{"formula": "hexagonal Mg6Y2Zr", "sg": "P6/mmm", "case": "neutral Zr-on-Y antisite, 27-atom cell, μi = μi(pure element)", "xc": "HSE06", "remark": "doubtful: it includes the strain energy of another functional's geometry", "formation energy [eV]": 0.5}